Ga (Pa$\bar{3}$) | hybrid DFT (HSE06) (remark: doubtful) | DOS within ~0.2 eV of E$_F$ 0.355 states/eV per atom
VCu3 (Pm-3m) | DFT (PBEsol) | DOS within ~0.2 eV of E$_F$ 0.664 states/eV per atom | mean Fermi velocity ⟨v$_F$⟩ 3.552 10⁵ m/s | spin polarization near the Fermi level -12.71 % | largest on-site spin moment 1.999 μB | G$_{VRH}$ 51.10 GPa | E$_{VRH}$ 138.1 GPa
Al$_5$Co$_2$Ta (I4/mmm) | HISS+SOC | DOS within ~0.2 eV of E$_F$ 0.102 states/eV per atom | G$_{VRH}$ 130.9 GPa | E$_{VRH}$ 312.0 GPa | C$_{11}$ 344.3 GPa | C$_{12}$ 87.48 GPa | C$_{13}$ 89.25 GPa
TiFeCoIn (F-43m) | DFT (PBEsol) | DOS within ~0.2 eV of E$_F$ 0.313 states/eV per atom | mean Fermi velocity ⟨v$_F$⟩ 2.143 10⁵ m/s
Ba2AgAl (R3m) | DFT (r2SCAN) | DOS within ~0.2 eV of E$_F$ 0.764 states/eV per atom | mean Fermi velocity ⟨v$_F$⟩ 2.738 10⁵ m/s
PtRh$_2$Sr$_2$ (Immm) | LAK | DOS within ~0.2 eV of E$_F$ 0.698 states/eV per atom
NiAs-type SnPt (P6$_3$/mmc) | DFT (r2SCAN) | DOS within ~0.2 eV of E$_F$ 0.346 states/eV per atom | mean Fermi velocity ⟨v$_F$⟩ 10.34 10⁵ m/s | G$_{VRH}$ 48.65 GPa | E$_{VRH}$ 131.3 GPa | C$_{11}$ 187.8 GPa | C$_{12}$ 133.9 GPa
La3Al4Ge2 (C2/m) | OFR2 | DOS within ~0.2 eV of E$_F$ 0.379 states/eV per atom
AlCu$_5$Co$_2$ (R$\bar{3}$m), +1.5% strain along [0001], no Poisson relaxation | DFT (r2SCAN) | DOS within ~0.2 eV of E$_F$ 0.454 states/eV per atom | spin polarization near the Fermi level -36.75 % | largest on-site spin moment 1.947 μB
RhFe$_4$Nb (F$\bar{4}$3m), up-up-down-down spin configuration | DFT (PBEsol) | DOS within ~0.2 eV of E$_F$ 1.838 states/eV per atom | largest on-site spin moment 1.284 μB | energy referenced to the calculation started from parallel spins 134.5 meV per Fe atom
Ta5MoCo4 (P4/mmm) | SOGGA | DOS within ~0.2 eV of E$_F$ 1.071 states/eV per atom
Cd$_4$CuPd$_5$ (P4/mmm), uniaxially strained by +1.5% along [110] | DFT (PBEsol) | DOS within ~0.2 eV of E$_F$ 0.271 states/eV per atom | strain energy per atom 1.122 meV per atom | σ (uniaxial, tension positive) 1.663 GPa
Pd$_4$Co$_3$Fe$_2$ (C2/m) | DFT (PBEsol) | DOS within ~0.2 eV of E$_F$ 0.927 states/eV per atom | spin polarization near the Fermi level -70.58 % | largest on-site spin moment 2.948 μB
Ni$_3$FeMn$_4$ (Pmmm) | vdW-DF2 | DOS within ~0.2 eV of E$_F$ 1.070 states/eV per atom | spin polarization near the Fermi level -4.83 % | largest on-site spin moment 3.291 μB
Al$_4$NSb$_3$ (Cm) | TASK | DOS within ~0.2 eV of E$_F$ 0.036 states/eV per atom
Al$_2$NiIr$_2$MnSc$_2$ (P$\bar{4}$m2) | PBEsol+SOC | DOS within ~0.2 eV of E$_F$ 0.746 states/eV per atom | largest on-site spin moment 1.947 μB | highest atom-resolved orbital moment m$_L$ in absolute value 0.091 μB